First-principles data

TiC (Fm3̄m, cubic), interstitial Ir (Irᵢ) by RPBE on r2SCAN geometries (remark: not checked against measurements; it pushes an atom of C off its site) => E_sol(Ir) vs. bulk Ir 7.30 eV
TiSi (Pnma, orthorhombic), Bi-for-Ti substitution (Bi_Ti) by PBEsol on r2SCAN geometries (remark: not checked against measurements) => heat of solution of bismuth (references: bulk Bi and bulk Ti) 5.62 eV
an extra Ga atom in amorphous Ni60Nb40, relaxed from the largest voids, mean over sites by PBEsol on r2SCAN geometries (remark: not checked against measurements; a learned potential made the glass) => E_sol vs. bulk Ga -0.08 eV, solution energy at the saddle point of the lowest-barrier hop, relative to bulk Ga 1.11 eV
non-crystalline GeS₂, one N2 molecule, most favorable site in one cell, center to nearest glass atom 3.79 Å before insertion, shortest contact after insertion 3.41 Å for N–S by PBE0-D3(BJ) on r2SCAN+rVV10 geometries (remark: not checked against measurements; a learned potential made the glass) => solution energy E_sol (gas-phase reference, negative = bound) -0.27 eV
an extra Au atom in amorphous HfO2, charge -1, Fermi level at mid-gap, mean over cells' lowest sites by DD-PBE0 on r2SCAN geometries (remark: not checked against measurements; a learned potential made the glass; the glass settled further in some cells) => incorporation energy relative to an isolated Au atom 0.20 eV
Os (P6₃/mmc, hexagonal), vacancy-trapped nitrogen, nitrogen uptake from NH₃ with H₂ evolution, at a site bordered by 3 Os, counting the cost of creating the vacancy by r²SCAN (remark: not checked against measurements) => solution energy without ZPE correction 5.40 eV, E_sol (with ZPE) 4.98 eV
Rh dissolved interstitially in a-SiCN:H with 21% H, charge state q = +2, electron chemical potential at midgap, average over the cells' most stable sites by r2SCAN+rVV10 on r2SCAN geometries (remark: not checked against measurements; the glass is a bond-switching model; the guest binds to a flaw of the glass in some cells; the glass settled further in some cells; charge or spin leaves the guest in some cells) => E_sol vs. bulk Rh 2.44 eV, incorporation energy relative to an isolated Rh atom -3.35 eV
NbC (Fm3̄m, cubic), Ni-for-Nb substitution (Ni_Nb), chemical-potential range limited by precipitation of the pure elements or by vacancies forming spontaneously, without other compounds as competing phases by r²SCAN (remark: not checked against measurements) => Ni impurity formation energy in the Nb-rich limit, referenced to bulk Ni 2.59 eV, Ni impurity formation energy in the C-rich limit, referenced to bulk Ni 2.53 eV
Mo₃Al (Pm3̄n, cubic), vanadium-for-Mo substitution by RPBE on r2SCAN geometries (remark: not checked against measurements) => heat of solution of vanadium (references: bulk V and bulk Mo) -0.15 eV
NiSi₂ (Fm3̄m, cubic), Ru-for-Ni substitution (Ru_Ni), chemical-potential range limited by precipitation of the pure elements or by vacancies forming spontaneously, without other compounds as competing phases by RPBE on r2SCAN geometries (remark: not checked against measurements) => Ru impurity formation energy in the Ni-rich limit, referenced to bulk Ru -0.46 eV, Ru impurity formation energy in the Si-rich limit, referenced to bulk Ru -1.40 eV
Ni2Si (Pnma), Fe on Ni's site, the lowest of the inequivalent sites by optB86b-vdW on r2SCAN geometries (remark: not checked against measurements) => heat of solution of iron (references: bulk Fe and bulk Ni) 0.42 eV
Al (Fm3̄m, cubic), vacancy-trapped iodine, iodine uptake from HI with H₂ evolution, at a site bordered by 12 Al, counting the cost of creating the vacancy by r2SCAN+rVV10 on rescaled r2SCAN geometries (remark: not checked against measurements) => solution energy without ZPE correction 3.08 eV, solution energy with zero-point vibrational energy (ZPVE) evaluated at the r2SCAN level 3.10 eV
Ir atom dissolved interstitially in amorphous Al₂SiO₅, charge state q = -1, electron chemical potential at midgap, average over the cells' most stable sites by r2SCAN+rVV10 on r2SCAN geometries (remark: not checked against measurements; a learned potential made the glass) => E_sol vs. bulk Ir 4.53 eV, incorporation energy relative to an isolated Ir atom -3.04 eV
HfC (Fm3̄m, cubic), Si-for-C substitution (Si_C), chemical-potential range limited by precipitation of the pure elements or by vacancies forming spontaneously, without other compounds as competing phases by RPBE on r2SCAN geometries (remark: not checked against measurements) => Si impurity formation energy in the Hf-rich limit, referenced to bulk Si 1.94 eV, Si impurity formation energy in the C-rich limit, referenced to bulk Si 3.06 eV
Zn atom dissolved interstitially in amorphous Mo₂C, inserted into the largest voids, then relaxed, average over sites by PBEsol on r2SCAN geometries (remark: not checked against measurements; a learned potential made the glass) => E_sol vs. bulk Zn 1.53 eV
Ru atom dissolved interstitially in amorphous GeO₂, charge state q = +3, electron chemical potential at midgap, average over the cells' most stable sites by HSE06 on r2SCAN geometries (remark: not checked against measurements; a learned potential made the glass) => incorporation energy relative to an isolated Ru atom -2.43 eV
Pd₂Si (P6̄2m, hexagonal), C bound to the Pd vacancy, energetically preferred Pd site, C adjacent to 2 Si and 2 Pd, includes forming the vacancy, carbon uptake from CH₄ giving off H₂, removed atom going to pure palladium by PBEsol on rescaled r2SCAN geometries (remark: not checked against measurements) => solution energy without ZPE correction 5.45 eV, solution energy with zero-point vibrational energy (ZPVE) evaluated at the r2SCAN level 4.88 eV
NbAl₃ (I4/mmm, tetragonal), Ru-for-Al substitution (Ru_Al), lowest of the nonequivalent sites, elemental-reference or zero-vacancy-energy bounds for the rich limits, equilibrium with other compounds disregarded by r²SCAN (remark: not checked against measurements) => Ru impurity formation energy in the Nb-rich limit, referenced to bulk Ru 0.68 eV, Ru impurity formation energy in the Al-rich limit, referenced to bulk Ru 1.32 eV
single Co interstitial in silicon-rich amorphous SiN:H with 13% H content, charge state q = -1, electron chemical potential at midgap, average over the cells' most stable sites by HSE06 on r2SCAN geometries (remark: not checked against measurements; the glass is a bond-switching model; this method may prefer other sites) => incorporation energy relative to an isolated Co atom -2.35 eV
OsAl (Pm-3m), Co on Al's site by PBEsol on r2SCAN geometries (remark: not checked against measurements) => heat of solution of cobalt (references: bulk Co and bulk Al) 1.58 eV
TiSi₂ (Cmcm, orthorhombic), B bound to the Si vacancy, lowest-energy Si site, B coordinated by 2 Si and 6 Ti, vacancy formation energy included, B from B₂H₆ with H₂ released, Si referenced to the pure element by RPBE on rescaled r2SCAN geometries (remark: not checked against measurements) => solution energy without ZPE correction 0.53 eV, solution energy with zero-point vibrational energy (ZPVE) evaluated at the r2SCAN level 0.19 eV
AuAl2 (Fm-3m), La on Au's site by r²SCAN (remark: not checked against measurements) => heat of solution of lanthanum (references: bulk La and bulk Au) 3.73 eV
amorphous Ta3N5, one Ar atom, at one cell's lowest site, centred 0.55 Å from the nearest atom of the undisturbed glass, closest contact Ar to N 2.60 Å by PBE0-D3(BJ) on r2SCAN+rVV10 geometries (remark: not checked against measurements; a learned potential made the glass; bonds of the glass change; counted from a lower form of the glass) => solution energy E_sol (gas-phase reference, negative = bound) 1.39 eV
W2C (P-31m), F trapped at a vacancy of C, the lowest of the inequivalent C sites, F next to 6 W and 1 C, including the vacancy's formation, F taken from F2 gas, removed C referred to the pure element by PBEsol on rescaled r2SCAN geometries (remark: not checked against measurements) => solution energy without ZPE correction 0.61 eV, solution energy with zero-point vibrational energy (ZPVE) evaluated at the r2SCAN level 0.63 eV
Ti₂N (P4₂/mnm, tetragonal), interstitial In (Inᵢ) by r²SCAN (remark: not checked against measurements; a lower, disordered structure isn't counted) => E_sol(In) vs. bulk In 6.77 eV
an extra Re atom in amorphous Ir45Ta55, relaxed from the largest voids, mean over sites by r²SCAN (remark: not checked against measurements; a learned potential made the glass) => E_sol vs. bulk Re 0.61 eV, solution energy at the saddle point of the lowest-barrier hop, relative to bulk Re 2.19 eV
MoC (P-6m2), Ta on Mo's site by r²SCAN (remark: not checked against measurements) => heat of solution of tantalum (references: bulk Ta and bulk Mo) -0.27 eV
Ti5Si3 (P63/mcm), Be on Si's site by optB86b-vdW on r2SCAN geometries (remark: not checked against measurements) => heat of solution of beryllium (references: bulk Be and bulk Si) 1.97 eV
WC (P6̄m2, hexagonal), Br bound to the W vacancy, Br with 6 C and 2 W neighbors, incl. vacancy formation, μ_Br from HBr with H₂ released, μ_W from pure W by r2SCAN+rVV10 on rescaled r2SCAN geometries (remark: not checked against measurements) => solution energy without ZPE correction 9.90 eV, solution energy with zero-point vibrational energy (ZPVE) evaluated at the r2SCAN level 9.90 eV
NbSi2 (P6222), Ca on Si's site by r²SCAN (remark: not checked against measurements) => heat of solution of calcium (references: bulk Ca and bulk Si) 3.36 eV
Ni₃Si (Pm3̄m, cubic), Zn-for-Si substitution (Zn_Si), chemical-potential range limited by precipitation of the pure elements or by vacancies forming spontaneously, without other compounds as competing phases by RPBE on r2SCAN geometries (remark: not checked against measurements) => Zn impurity formation energy in the Ni-rich limit, referenced to bulk Zn -0.45 eV, Zn impurity formation energy in the Si-rich limit, referenced to bulk Zn 1.25 eV
extra Ge atom in organosilicate glass (SiCOH) with CH₂ as a quarter of its bridges, charge state q = +2, electron chemical potential at midgap, average over the cells' most stable sites by PBEsol on r2SCAN geometries (remark: not checked against measurements; the glass is a bond-switching model) => E_sol vs. bulk Ge 4.76 eV, incorporation energy relative to an isolated Ge atom 0.61 eV